compound; symmetry; functional; remark; result
cubic Co1 Ga1 Ge1; F-43m, No. 216; DFT-r2SCAN; -; "3d-projected local density of states at the Fermi level per eV per cobalt atom 1.03; 4s-projected local density of states at the Fermi level per eV per gallium atom 0.037; 4p-projected local density of states at the Fermi level per eV per gallium atom 0.29; 4s-projected local density of states at the Fermi level per eV per germanium atom 0.035; 4p-projected local density of states at the Fermi level per eV per germanium atom 0.36"
tetragonal Hf1 Sc5 Zn4; P4/mmm, No. 123; DFT-r2SCAN; metallic, and in good metals electrons carry most of the heat; "Pugh ratio (K/G) 1.57; P-wave velocity V_P 5.17 km/s; v_t 3.04 km/s; mean sound velocity v_m 3.37 km/s; Debye temperature 373 K; glass limit of κ_lat 0.87 W/m·K"